PBEsol+SOC run on Pb2SnS2Te [I4mm] (remark: doubtful: it includes the strain energy of another functional's geometry) finished: formation energy = -0.36 eV/atom
HSE06 run on MoCrO6 [No. 38], (001) plane strained biaxially by +0.75% finished: theoretical band gap = 2.79 eV